Crystal & Space group & System & Theory & Remark & Result \\
\hline
trirutile iron(II) tantalate (110) & - & 2 O termination above O, from the bulk band edges & r2SCAN+U & - & conduction band minimum below the vacuum level 4.42 eV \\
SnAg$_2$TeSe$_2$ & Cmc2$_1$, orthorhombic & Te vacancy & DD-RSH-CAM & - & (0/-1) thermodynamic transition level above the valence band edge 0.53 eV; (0/-1) thermodynamic transition level below the conduction band edge 0.46 eV \\
C$_5$H$_{10}$ErNO$_8$ (101) & P2$_1$, monoclinic & O (out of NO$_2$) termination above 2 O (out of C$_2$H$_5$O$_2$), half a layer of H, C, C$_2$H$_5$ (out of C$_2$H$_5$O$_2$), NO (out of NO$_2$) and 2 O & r2SCAN+rVV10 & 4f levels left out & energy of filled surface states above the top of the valence band 0.89 eV; azimuthally averaged tensile surface stress 0.1 N/m \\
Sc$_4$AsTe$_4$ (31-2) & C2/m, monoclinic & Sc termination above Sc$_2$AsTe$_4$ & r2SCAN+rVV10 & - & Sc surface-atom displacement along the outward normal, referenced to the slab center -0.28 Å \\